Calculated properties

compound & space group & case & method & remark & lattice relaxation energy in charge state 0, starting from the relaxed structure of charge state +1 [eV] & S (q = 0, from the q = +1 geometry) \\
\hline
ZrHfO$_4$ & Pc & W substitutional on Hf paired with H in an interstitial position, M$_{tot}$ = 2 μ_B at q = +1, M$_{tot}$ = 1 μ_B at q = 0, metastable state at q = 0 & r2SCAN meta-GGA & from an extrapolated curve; such values missed their lab check & 0.79 & 26 \\